According to scalar-relativistic ωB97M-V, the titanium–cesium neutral-atom pair in isolation (lowest potential curve found, separated-atom asymptote set to zero) (remark: not checked against measurements) has an E$_{int}$ at R = 0.3 Å of 7715.6 eV, an E$_{int}$ at R = 0.35 Å of 5219.2 eV, an E$_{int}$ at R = 0.4 Å of 3680.6 eV, an E$_{int}$ at R = 0.45 Å of 2683.2 eV, an E$_{int}$ at R = 0.5 Å of 1972.4 eV and an E$_{int}$ at R = 0.6 Å of 1087.3 eV.

According to scalar-relativistic PBE0, the scandium–palladium neutral-atom pair in isolation (lowest potential curve found, separated-atom asymptote set to zero) (remark: not checked against measurements) has an E$_{int}$ at R = 1.2 Å of 41.95 eV, an E$_{int}$ at R = 1.3 Å of 25.03 eV, an E$_{int}$ at R = 1.4 Å of 14.22 eV, an E$_{int}$ at R = 1.5 Å of 7.436 eV, an E$_{int}$ at R = 1.6 Å of 3.258 eV and an E$_{int}$ at R = 1.8 Å of -0.775 eV.

At the scalar-relativistic ωB97M-V level, an isolated pair of neutral Co and Hf atoms (lowest electronic state found, relative to the separate atoms) (remark: not checked against measurements; lacks spin-orbit coupling, which matters here) shows an E$_{int}$ at R = 1 Å of 123.2 eV, an E$_{int}$ at R = 1.1 Å of 71.85 eV, an E$_{int}$ at R = 1.2 Å of 41.35 eV, an E$_{int}$ at R = 1.3 Å of 22.97 eV, an E$_{int}$ at R = 1.4 Å of 12.12 eV and an E$_{int}$ at R = 1.5 Å of 5.870 eV.

At the scalar-relativistic Hartree-Fock level, an isolated pair of neutral Mn and Rb atoms (lowest electronic state found, relative to the separate atoms) (remark: not checked against measurements) shows an E$_{int}$ at R = 0.25 Å of 9597.8 eV, an E$_{int}$ at R = 0.3 Å of 6346.3 eV, an E$_{int}$ at R = 0.35 Å of 4276.6 eV, an E$_{int}$ at R = 0.4 Å of 2927.3 eV, an E$_{int}$ at R = 0.45 Å of 2084.1 eV and an E$_{int}$ at R = 0.5 Å of 1537.1 eV.

According to scalar-relativistic ωB97M-V, the oxygen–vanadium neutral-atom pair in isolation (lowest potential curve found, separated-atom asymptote set to zero) (remark: not checked against measurements) has an E$_{int}$ at R = 0.4 Å of 801.8 eV, an E$_{int}$ at R = 0.45 Å of 586.6 eV, an E$_{int}$ at R = 0.5 Å of 426.7 eV, an E$_{int}$ at R = 0.6 Å of 224.0 eV, an E$_{int}$ at R = 0.7 Å of 117.8 eV and an E$_{int}$ at R = 0.8 Å of 63.07 eV.

At the scalar-relativistic ωB97M-V level, the bromine–technetium neutral-atom pair in isolation (lowest potential curve found, separated-atom asymptote set to zero) (remark: not checked against measurements) shows an E$_{int}$ at R = 1.3 Å of 46.79 eV, an E$_{int}$ at R = 1.4 Å of 29.63 eV, an E$_{int}$ at R = 1.5 Å of 18.39 eV, an E$_{int}$ at R = 1.6 Å of 10.58 eV, an E$_{int}$ at R = 1.8 Å of 1.921 eV and an E$_{int}$ at R = 2 Å of -1.708 eV.

According to scalar-relativistic PBE0, the sodium–xenon neutral-atom pair in isolation (lowest potential curve found, separated-atom asymptote set to zero) (remark: not checked against measurements) has an E$_{int}$ at R = 0.6 Å of 675.0 eV, an E$_{int}$ at R = 0.7 Å of 422.3 eV, an E$_{int}$ at R = 0.8 Å of 263.3 eV, an E$_{int}$ at R = 0.9 Å of 165.7 eV, an E$_{int}$ at R = 1 Å of 107.6 eV and an E$_{int}$ at R = 1.1 Å of 72.71 eV.

At the scalar-relativistic CCSD(T) level, an isolated pair of neutral Cl and Te atoms (lowest electronic state found, relative to the separate atoms) (remark: not checked against measurements) shows an E$_{int}$ at R = 1.5 Å of 18.84 eV, an E$_{int}$ at R = 1.6 Å of 10.96 eV, an E$_{int}$ at R = 1.8 Å of 2.278 eV, an E$_{int}$ at R = 2 Å of -1.262 eV and an E$_{int}$ at R = 2.2 Å of -2.433 eV.

At the scalar-relativistic LDA level, the strontium–tungsten neutral-atom pair in isolation (lowest potential curve found, separated-atom asymptote set to zero) (remark: not checked against measurements) shows an E$_{int}$ at R = 0.35 Å of 9498.1 eV, an E$_{int}$ at R = 0.4 Å of 6514.3 eV, an E$_{int}$ at R = 0.45 Å of 4588.9 eV, an E$_{int}$ at R = 0.5 Å of 3260.6 eV, an E$_{int}$ at R = 0.6 Å of 1706.4 eV and an E$_{int}$ at R = 0.7 Å of 967.4 eV.

At the scalar-relativistic LDA level, an isolated pair of neutral Ca and La atoms (lowest electronic state found, relative to the separate atoms) (remark: not checked against measurements) shows an E$_{int}$ at R = 0.25 Å of 11330.5 eV, an E$_{int}$ at R = 0.3 Å of 7270.8 eV, an E$_{int}$ at R = 0.35 Å of 4904.1 eV, an E$_{int}$ at R = 0.4 Å of 3451.3 eV, an E$_{int}$ at R = 0.45 Å of 2514.5 eV and an E$_{int}$ at R = 0.5 Å of 1859.1 eV.

According to scalar-relativistic PBE0, the carbon–cobalt neutral-atom pair in isolation (lowest potential curve found, separated-atom asymptote set to zero) (remark: not checked against measurements) has an E$_{int}$ at R = 1.4 Å of -2.594 eV.

At the scalar-relativistic PBE0 level, an isolated pair of neutral Te and Cs atoms (lowest electronic state found, relative to the separate atoms) (remark: not checked against measurements) shows an E$_{int}$ at R = 0.35 Å of 10175.5 eV, an E$_{int}$ at R = 0.4 Å of 7120.2 eV, an E$_{int}$ at R = 0.45 Å of 5107.9 eV, an E$_{int}$ at R = 0.5 Å of 3763.1 eV, an E$_{int}$ at R = 0.6 Å of 2089.7 eV and an E$_{int}$ at R = 0.7 Å of 1256.3 eV.